| crystal | symmetry | system | theory | result |
|---|---|---|---|---|
| MgLaAlO4 | I4mm | - | DFT (PBE) | harmonic mean of the directional hole effective masses 1.766 m0 |
| monoclinic ordered Mg0.5Zn0.5O | Cm | Cm order with 50% unlike pairs | DFT (PBEsol) | energy relative to the Cm ordering with 56% unlike pairs 0.481 meV atom⁻¹ |